Calculated properties

Rh9Ta2Pu in P-3m1, No. 164 | r2SCAN (remark: doubtful: the cells may be in different spin or electronic states, so their differences needn't come from the stated change) | energy of mixing from PuRh3 and TaRh3 in the Pm-3m structure: -170.0 meV/atom